At the revPBE level, CrRbKF$_6$ (#216) (remark: doubtful: it includes the strain energy of another functional's geometry) shows an enthalpy of mixing ΔH$_{mix}$ from the Fm$\bar{3}$m end members Rb$_2$CrF$_6$ and K$_2$CrF$_6$ of 2.073 meV per atom.